Formula; Symmetry; Case; Method; Remark; Result; expt.
HoAu3; Pm-3m, #221; -; DFT-PBE; 4f moments left out; net spin moment 0.00 μ_B/atom; -
Li3TiCl6; C2/m, #12; -; r2SCAN+U+rVV10; -; calculated minimum direct band gap 1.92 eV; -
kawazulite (Bi2Te2Se); -; -; hybrid DFT (HSE06); -; calculated bandgap energy 0.71 eV; band gap = 0.3 eV (n-type)
Mn2Ni3Ge3; P63/mcm, #193; -; DFT-PBEsol; -; formation energy per atom -0.16 eV per atom; -
WTeS; P63mc; -; r2SCAN+D4; -; "calculated offset of the lowest direct gap above the band gap Eg in a free-standing single layer 0.34 eV; IP of the freestanding monolayer 5.15 eV; vacuum level difference across the freestanding monolayer 1.48 eV; calculated Eg(monolayer) − Eg(bulk) 0.58 eV; total magnetic moment per area of an isolated single layer 0 μB per nm²"; -
CdCl2-type MnCl2; -; u: 5.8, double counting: following, kelvin: 600; PBEsol+DMFT at 600 K with U = 5.8 eV; -; smaller of the magnetic-ion shares of the valence and conduction band edge states in DMFT, taken as 0 when no gap exists or a wide band sets it 51 %; -
Y2HfO5; Cc; -; hybrid DFT (HSE06); -; "calculated minimum direct band gap 4.74 eV; theoretical density 6.68 g/cm3"; -
BeThF6; I-4, #82; -; hybrid DFT (HSE06); -; calculated bandgap energy 9.04 eV; -
Ba2NiF6; P-3m1, #164; -; DFT-PBE; -; "maximum atomic magnetic moment μ_max 1.64 μ_B; magnetic polarization J 0.00 T; lowest energy among non-FM spin configurations, referenced to FM -1 meV per magnetic atom"; Ba2NiF6 (tetragonal, I4/mmm): ordered moment = 1.9 μB (for Ni, 4.2 K)
CaY2C; P-3m1, #164; no spin; DFT (r2SCAN); -; V/N 27.2 A^3/atom; -
ZrTiO4; I-4m2, #119; -; DFT-PBE; -; V/N 13.1 A^3/atom; -
La2Be2MnO7; P21212; -; r2SCAN+U; -; "theoretical density 5.24 g/cm3; ΔE vs. competing phases 95 meV per atom"; -
CsTl2SbF6; P-1; -; r2SCAN+rVV10; -; net spin moment 0.00 μ_B/atom; -
KCaO6(O2); I-4c2, #120; compare: mixture; DFT-PBEsol; -; "V0 (PBEsol) 17.11 A^3/atom; E_form at the PBEsol level -0.825 eV per atom; largest atomic magnetic moment calculated with the PBEsol functional 0.28 μ_B"; -
Lu3AuN; Pm-3m; -; DFT (r2SCAN); -; net spin moment 0.18 μ_B/atom; -
RaCl2; Fm-3m, #225; -; DFT-PBE; -; calculated bandgap energy 5.12 eV; -
BaCaAuCl2F3; Cmme, #67; -; DFT (r2SCAN); -; "theoretical density 5.04 g/cm3; ΔE vs. competing phases 62 meV per atom; cohesive energy 4.57 eV per atom"; -
BaSrI3; Cm, #8; -; r2SCAN+rVV10; -; "theoretical density 4.81 g/cm3; cohesive energy 3.52 eV per atom"; -
LiZn2AlTe4; I-42m; -; DFT (r2SCAN); -; calculated minimum direct band gap 2.14 eV; -
Cr2B2O5; P-1; -; r2SCAN+U; -; "maximum atomic magnetic moment μ_max 3.13 μ_B; magnetic polarization J 0.00 T; lowest energy among non-FM spin configurations, referenced to FM -20.2 meV per magnetic atom"; -
NbNi3B4; P63/m, #176; -; DFT-PBE; -; V/N 9.1 A^3/atom; -
Cs2Ag2F9; P422, #89; -; DFT (r2SCAN); -; "theoretical density 3.85 g/cm3; ΔE vs. competing phases 73 meV per atom; cohesive energy 2.89 eV per atom"; -
NiTa2N2; I4/mmm, #139; -; DFT (r2SCAN); -; "theoretical density 13.69 g/cm3; ΔE vs. competing phases 190 meV per atom; cohesive energy 6.93 eV per atom; DOS(EF) 0.44 per eV per atom"; -
MoNBr; C2/m, #12; -; DFT (r2SCAN); -; calculated bandgap energy 0.17 eV; -
CrRu3Si3Te; R3, #146; -; DFT (r2SCAN); -; calculated bandgap energy 0.00 eV; -
half-Heusler LuPdBi; F-43m; -; r2SCAN+rVV10; -; V/N 23.7 A^3/atom; -
Y2MoO6; C2/m, #12; -; hybrid DFT (HSE06); -; calculated bandgap energy 2.83 eV; -
Na3Ni10O20; P-1, #2; -; r2SCAN+rVV10; -; calculated bandgap energy 0.24 eV; -
Li5Fe3Si2O10; P-1; -; r2SCAN+U; -; V/N 8.4 A^3/atom; -
NaMnF4; P21/c, #14; -; r2SCAN+U+rVV10; -; "current spin polarization P (maximized over direction) 0.0 %; maximum altermagnetic splitting ΔE_max 0.00 eV; mean altermagnetic band splitting 0.000 eV; energy by which the lowest altermagnetic ordering is favored over its best non-AM competitor -9.3 meV per magnetic atom"; -
Na4AgBr5; R-3m, #166; -; hybrid DFT (HSE06); -; calculated bandgap energy 4.05 eV; -
MgInPTe; Cc; -; HSEsol; -; "calculated minimum direct band gap 2.19 eV; theoretical density 4.29 g/cm3"; -